TaZrCN (space group R3m, rhombohedral)
functional: rVV10
N(E) within ~0.2 eV of E_F: 0.297 states/eV per atom
mean Fermi speed: 7.648 10⁵ m/s

hcp nickel
functional: DFT-PBEsol
net spin moment: 0.6 Bohr magnetons per atom
experimental value: Ni (Fm-3m): saturation moment per atom = 0.616 μB (near 0 K)

TiCoCl6 (space group R3, rhombohedral)
functional: optB88-vdW
atomic volume: 21 Å³ per atom

HoB2 (space group P6/mmm), -1% biaxial strain in the (0001) plane
functional: DFT (LDA)
remark: doubtful
N(E) within ~0.2 eV of E_F: 4.314 states/eV per atom
spin polarization near the Fermi level: -92.75 %

InVP2Cl2 (space group P-6m2, hexagonal)
functional: vdW-DF-cx
atomic volume: 22 Å³ per atom

ScAlN2 (space group P3m1, trigonal), at 20 GPa
functional: PBE0
computed energy gap: 3.7 eV

Cd5HgS6 (space group P3m1, trigonal), +2.25% [0001]/[11-20] shear strain
functional: DFT-r2SCAN
nearest-neighbor distance averaged over all atoms: 2.549 Å
shortest S–neighbor distance in the first coordination shell: 2.545 Å
longest S bond length in the first coordination shell: 2.572 Å

SnSi7C4Ge4 (space group P3m1, trigonal), -0.8% (0001) biaxial strain
functional: DFT-PBE
N(E) within ~0.4 eV of E_F: 0.152 states/eV per atom